First-principles data

dielectric-dependent PBE0 gives Ga0.9Ca0.1O1.45/GaN (remark: a learned potential made the glass) a calculated electronic band gap of the insulating layer of 4.862 eV.
dielectric-dependent PBE0 predicts that Si0.6Zn0.4O1.6/4H-SiC (remark: a learned potential made the glass) has a calculated electronic band gap of the insulating layer of 7.017 eV.